Q: What does GGA-PBEsol give for monoclinic Mg2HgIn2Sn (space group Pm, #6)?
A: The mean distance from the Sn site to its 12 nearest neighbours is 3.229 Å.

Task: estimate the GGA-PBEsol result for monoclinic Sn2HfRuO6 (space group C2/m, #12).
Answer: mean distance from the Sn site to its 12 nearest neighbours 2.833 Å